Simulation summary

the reaction [Ru(H2O)6]³⁺ + C2H7NO ⇌ [Ru(C2H7NO)(H2O)4]³⁺ + 2 H2O in aqueous solution (ligand, in any protonation state: ethanolamine) was studied in ωB97M-V/SMD//B3LYP-D4 with no outer waters (remark: this method missed its lab check; the method's mean absolute error on like measurements is 8.1 log units), where its log10 K_assoc at T = 25 °C equals 15.7 and its standard molar Gibbs energy of reaction at 25 °C equals -89.6 kJ/mol.

Within ωB97M-V/SMD//B3LYP-D4 with no outer waters, the aqueous equilibrium [Zn(H2O)6]²⁺ + C4H4NO2⁻ ⇌ [Zn(C4H4NO2)(H2O)5]⁺ + H2O (ligand, in any protonation state: succinimidate) (remark: this method missed its lab check; the method's mean absolute error on like measurements is 8.1 log units) is found to have a log10 K_assoc at T = 25 °C of 9.5 and a standard molar Gibbs energy of reaction at 25 °C of -54.3 kJ/mol.

Within ωB97M-V/C-PCM//B3LYP-D4 with no outer waters, the aqueous equilibrium [AsCl3] + Cl⁻ ⇌ [AsCl4]⁻ (remark: the same calculation in ωB97M-V/SMD missed its lab check) is found to have a log10 K_assoc at T = 25 °C of 0.6.

Within PBE0-D3(BJ)/SMD//B3LYP-D4 with 12 explicit outer waters, the aqueous equilibrium [Mn(H2O)6]²⁺ + C6H4O2²⁻ ⇌ [Mn(C6H4O2)(H2O)4] + 2 H2O (ligand, in any protonation state: catecholate) (remark: the same calculation in ωB97M-V/SMD missed its lab check; the method's mean absolute error on like measurements is 2.2 log units) is found to have a log10 K_assoc at T = 25 °C of 12.5.

the aqueous equilibrium [Zn(H2O)6]²⁺ + C4H5NO4²⁻ ⇌ [Zn(C4H5NO4)(H2O)3] + 3 H2O (ligand, in any protonation state: L-aspartate) was studied in LC-ωPBE-D3(BJ)/SMD//B3LYP-D4 with no outer waters (remark: the same calculation in ωB97M-V/SMD missed its lab check; the method's mean absolute error on like measurements is 8.8 log units), where its log10 K_assoc at T = 25 °C equals 20.9.

the complexation equilibrium [Ni(H2O)6]²⁺ + Br⁻ ⇌ [NiBr(H2O)5]⁺ + H2O in water was studied in PBE0-D3(BJ)/SMD//B3LYP-D4 with no outer waters (remark: the same calculation in ωB97M-V/SMD missed its lab check; the method's mean absolute error on like measurements is 8.8 log units), where its log10 K_assoc at T = 25 °C equals 7.2.

Within PBE0-D3(BJ)/SMD//B3LYP-D4 with 12 explicit outer waters, the aqueous equilibrium [Ni(H2O)6]²⁺ + C5H5N ⇌ [Ni(C5H5N)(H2O)5]²⁺ + H2O (ligand, in any protonation state: pyridine) (remark: the same calculation in ωB97M-V/SMD missed its lab check; the method's mean absolute error on like measurements is 2.2 log units) is found to have a log10 K_assoc at T = 25 °C of 6.9.

Within ωB97M-V/SMD//B3LYP-D4 with no outer waters, [Ru(H2O)6]³⁺ + NCS⁻ ⇌ [Ru(NCS)(H2O)5]²⁺ + H2O in water (ligand, in any protonation state: thiocyanate) (remark: this method missed its lab check; the method's mean absolute error on like measurements is 8.1 log units) is found to have a log10 K_assoc at T = 25 °C of 13.0 and a standard molar Gibbs energy of reaction at 25 °C of -74.3 kJ/mol.